{"formula": "GeMnTe3", "sg": "R-3", "case": "two-dimensional structure, 2 layers thick", "xc": "r2SCAN+rVV10", "avg. NN distance rNN [angstrom]": 2.596, "height difference Δz between the highest and lowest atoms [angstrom]": 10.46, "average layer spacing d_avg [angstrom]": 6.875}
{"formula": "Ti6Zn7", "sg": "R-3m", "xc": "MACE-MPA-0 (machine-learned potential)", "average volume per atom [Å3/atom]": 15.5}